Crystal	Symmetry	Case	Method	Remark	Result
Ta3Te5Se	#8	-	rVV10	-	computed band gap 0.00 eV
BiCuCa	#186	Te incorporated on the Bi sublattice (TeBi), 1 out of 8	DFT-PBEsol	-	lattice constant a 4.584 Å; lattice constant c 7.574 Å; mean distance from the doped site to its 10 nearest neighbours 3.141 Å; change in volume per atom 0.123 %
CaScTaIr2	I-4m2	(100) surface, 6.5 Å film	DFT-r2SCAN	-	density of states within about 0.2 eV of the Fermi level 0.906 states/eV per atom
Bi2LaSb2	#63	(110) face, 8.8 Å slab	DFT (LDA)	-	density of states within about 0.2 eV of the Fermi level 0.608 states/eV per atom
CuRhZrSi2	#119	(100) face, 3.7 Å slab	DFT-r2SCAN	-	surface energy 2.10 J/m2
Cu4Mn3Ge2	#189	(10-10) face, 6.0 Å slab	DFT-r2SCAN	-	surface energy 1.28 J/m2
PtCs2H4	#136	(100) face, 15.2 Å slab	DFT-PBEsol	-	ionization potential 4.37 eV
CuBa2P2O8	#12	-	DFT-HSE06	not the ground state	largest spin moment on one atom 0.771 μB
Cs2NbI6	Fm-3m	-	vdW-DF3-opt1	-	volume 40.2 Å³/atom
ZrNi2Si2	I4/mmm	(100) surface, 9.3 Å film	DFT-HSE06	-	computed band gap 0.00 eV
Pt3Mg5	#140	(101) face, 7.0 Å slab	N12	doubtful: it includes the strain energy of another functional's geometry	surface energy 1.23 J/m2
dilithium tungstate-IV	-	(100) face, 9.8 Å slab	DFT-r2SCAN	-	surface energy 0.40 J/m2
CoMn2Ge	#216	Al incorporated on the Ge sublattice (AlGe), 1 out of 8	BEEF-vdW	doubtful: it includes the strain energy of another functional's geometry	substitution energy -0.54 eV
La3CSb	#221	-	DFT-PBEsol	-	bulk modulus 69 GPa
NiMg4B15	#1	dopants far apart	mBEEF	doubtful: it includes the strain energy of another functional's geometry	interaction energy of the pair (negative for attraction) -1.219 eV
In4PAs2Sb	#121	(100) face, 6.1 Å slab	DFT-r2SCAN	-	surface energy 0.74 J/m2